Task: estimate the DFT (r2SCAN) result for SrPd3Bi2 [C2/m].
Answer: states at the Fermi level per eV per atom of its element (Sr 4d) 0.32, states at the Fermi level per eV per atom of its element (Pd 4d) 0.28, states at the Fermi level per eV per atom of its element (Bi 6s) 0.041 and states at the Fermi level per eV per atom of its element (Bi 6p) 0.58

Q: What does DFT (r2SCAN) give for Rb2AlF5 (rubidium pentafluoroaluminate) [P4/mmm, no. 123]?
A: The electron density of states mass is 0.64 m_e, the effective density of conduction states at 300 K is 1.3e+19 per cm³, the distance to the next conduction band is 2.59 eV, the hole mass is 26 m_e, the hole density of states mass is 21 m_e and the effective density of valence states at 300 K is 2.4e+21 per cm³.

Task: estimate the r²SCAN+rVV10 shifted to the HSE06 gap result for GdErO2Br2 [P4mm].
Answer: refractive index at long wavelengths 1.99, electronic permittivity 3.97, refractive index at 589 nm 2.03, birefringence at long wavelengths 0.089, birefringence at 589 nm 0.095 and Abbe number 39

Q: What does DFT (r2SCAN) give for Er2S5Zr [Pnma, no. 62]?
A: The formation energy is -2.17 eV per atom.